- rhombohedral TlBiS$_2$ (R$\bar{3}$m), $\mathrm{S_{Bi}}^{0}$, 28-atom supercell, elemental reference states: revPBE (remark: doubtful: it includes the strain energy of another functional's geometry) defect formation energy 3.16 eV
- orthorhombic Hf$_2$Zr$_2$CN$_3$ (Imm2), $\mathrm{V_{Hf}}^{0}$ (next to 2 C and 4 N), 32-atom supercell, elemental reference states: DFT (PBE) (remark: doubtful: it includes the strain energy of another functional's geometry) defect formation energy 4.41 eV
- orthorhombic ordered Cd$_{0.5}$Hg$_{0.5}$S$_{0.5}$Se$_{0.5}$ (Pmm2), $\mathrm{V_{Se}}^{0}$, 32-atom supercell, elemental reference states: DFT (PBE) defect formation energy 1.58 eV
- CaMg3O8 (R-3), neutral Mg vacancy, 24-atom cell, from the pure elements: DFT (PBE) (remark: doubtful: it includes the strain energy of another functional's geometry) defect formation energy 7.31 eV